Computed values

Formula & Symmetry & System & Theory & Result \\
\hline
RuP$_4$ (ruthenium tetraphosphide) & C2/c, monoclinic & temperature: 600, bands: hse06, carriers: holes, doping: 19 & AMSET without the carriers' screening of phonons (r²SCAN's bands fitted to HSE06's, with spin-orbit coupling) & Seebeck coefficient calculated with AMSET at 600 K and a hole concentration of 10¹⁹ cm⁻³ 482 μV/K; (S²σ)_max for hole doping (AMSET, T = 600 K) 51.7 μW/(cm K²); AMSET best-axis power factor S²σ at optimal hole doping at 600 K 61.1 μW/(cm K²); AMSET p-type PF_best/PF_worst at 600 K and the optimal doping for the best axis 1.8; maximum p-type thermoelectric figure of merit at 600 K (assumed κ$_L$) 1.62 \\
Ag$_2$Se$_4$TiZn & I$\bar{4}$2m, tetragonal & temperature: 600, bands: hse06, carriers: holes, doping: 19 & AMSET without the carriers' screening of phonons (r²SCAN's bands fitted to HSE06's, with spin-orbit coupling) & Seebeck coefficient calculated with AMSET at 600 K and a hole concentration of 10¹⁹ cm⁻³ 463 μV/K; (S²σ)_max for hole doping (AMSET, T = 600 K) 7.6 μW/(cm K²); AMSET best-axis power factor S²σ at optimal hole doping at 600 K 11.3 μW/(cm K²); AMSET p-type PF_best/PF_worst at 600 K and the optimal doping for the best axis 42.4; maximum p-type thermoelectric figure of merit at 600 K (assumed κ$_L$) 0.38 \\
Cu$_2$SiTe$_3$ & Cc, monoclinic & - & AMSET without the carriers' screening of phonons (r²SCAN's bands fitted to HSE06's, with spin-orbit coupling) & Seebeck coefficient calculated with AMSET at 600 K and a hole concentration of 10¹⁹ cm⁻³ 304 μV/K; 1/τ$_{POP}$ (holes, pure crystal, 600 K) 12.6 per ps; relative contribution of polar optical phonons to hole scattering in the pure crystal at 600 K 79 %; AMSET-predicted p-type electrical conductivity at a carrier density of 10¹⁹ cm⁻³ and T = 600 K 259 S/cm \\
InS & Pnnm & temperature: 600, bands: hse06, carriers: holes, doping: 19 & AMSET without the carriers' screening of phonons (r²SCAN's bands fitted to HSE06's, with spin-orbit coupling) & Seebeck coefficient calculated with AMSET at 600 K and a hole concentration of 10¹⁹ cm⁻³ 371 μV/K; (S²σ)_max for hole doping (AMSET, T = 600 K) 6.2 μW/(cm K²); AMSET best-axis power factor S²σ at optimal hole doping at 600 K 8.2 μW/(cm K²); AMSET p-type PF_best/PF_worst at 600 K and the optimal doping for the best axis 2.5; maximum p-type thermoelectric figure of merit at 600 K (assumed κ$_L$) 0.32 \\
CaSn$_4$Te$_5$ & I4/m, tetragonal & temperature: 600, bands: hse06, carriers: holes, doping: 19 & AMSET without the carriers' screening of phonons (r²SCAN's bands fitted to HSE06's, with spin-orbit coupling) & Seebeck coefficient calculated with AMSET at 600 K and a hole concentration of 10¹⁹ cm⁻³ 344 μV/K; (S²σ)_max for hole doping (AMSET, T = 600 K) 46.8 μW/(cm K²); AMSET best-axis power factor S²σ at optimal hole doping at 600 K 55.0 μW/(cm K²); AMSET p-type PF_best/PF_worst at 600 K and the optimal doping for the best axis 1.3; maximum p-type thermoelectric figure of merit at 600 K (assumed κ$_L$) 1.55 \\
In$_2$SiTe & I$\bar{4}$2d, tetragonal & temperature: 600, bands: hse06, carriers: holes, doping: 19 & AMSET without the carriers' screening of phonons (r²SCAN's bands fitted to HSE06's, with spin-orbit coupling) & Seebeck coefficient calculated with AMSET at 600 K and a hole concentration of 10¹⁹ cm⁻³ 355 μV/K; (S²σ)_max for hole doping (AMSET, T = 600 K) 24.6 μW/(cm K²); AMSET best-axis power factor S²σ at optimal hole doping at 600 K 25.1 μW/(cm K²); AMSET p-type PF_best/PF_worst at 600 K and the optimal doping for the best axis 1.1; maximum p-type thermoelectric figure of merit at 600 K (assumed κ$_L$) 0.82 \\
AuCu$_2$Se$_4$V & P3$_1$, trigonal & temperature: 600, bands: hse06, carriers: holes, doping: 19 & AMSET without the carriers' screening of phonons (r²SCAN's bands fitted to HSE06's, with spin-orbit coupling) & Seebeck coefficient calculated with AMSET at 600 K and a hole concentration of 10¹⁹ cm⁻³ 485 μV/K; (S²σ)_max for hole doping (AMSET, T = 600 K) 50.3 μW/(cm K²); AMSET best-axis power factor S²σ at optimal hole doping at 600 K 52.8 μW/(cm K²); AMSET p-type PF_best/PF_worst at 600 K and the optimal doping for the best axis 1.2; maximum p-type thermoelectric figure of merit at 600 K (assumed κ$_L$) 1.65 \\
YAuTe2 & P-421m & temperature: 600, bands: hse06, carriers: holes, doping: 19 & AMSET without the carriers' screening of phonons (r²SCAN's bands fitted to HSE06's, with spin-orbit coupling) & Seebeck coefficient calculated with AMSET at 600 K and a hole concentration of 10¹⁹ cm⁻³ 223 μV/K; (S²σ)_max for hole doping (AMSET, T = 600 K) 9.2 μW/(cm K²); AMSET best-axis power factor S²σ at optimal hole doping at 600 K 10.2 μW/(cm K²); AMSET p-type PF_best/PF_worst at 600 K and the optimal doping for the best axis 1.3; maximum p-type thermoelectric figure of merit at 600 K (assumed κ$_L$) 0.26 \\